Computed values

r2SCAN+rVV10 gives a free-standing (100) film of 6 cation layers cut from monoclinic (P21/c) HfO2 (with 1 HF taken up on each face per 27 Å² cell) (remark: the same calculation in HSE06 missed its lab check; sensitive to the arrangement of H; the k-mesh can miss a band edge) an ionisation energy (from the bulk band edge, mean of both faces) of 8.31 eV.
r2SCAN+rVV10 predicts that a freestanding (-101)-oriented monoclinic ZrO2 (P21/c) thin film with a thickness of 8 cation layers (pristine surfaces, ε_biaxial = +3%) (remark: not checked against measurements; the k-mesh can miss a band edge) has an ionisation energy (mean of both faces) of 6.54 eV, an electron affinity (mean of both faces) of 2.13 eV and a calculated band gap (counting any surface states) of 4.41 eV.
r2SCAN+rVV10 gives a slab model of the tetragonal Hf0.5Zr0.5O2 (110) surface (P42/nmc, free-standing, 4 cation layers) (Miller indices referred to a 3.6 × 3.6 × 5.2 Å cell, alternating Hf and Zr planes, 2 H2O adsorbed per 26 Å² cell on each surface) (remark: the same calculation in HSE06 missed its lab check; sensitive to the arrangement of H; the k-mesh can miss a band edge) an ionisation energy (from the bulk band edge, mean of both faces) of 5.91 eV.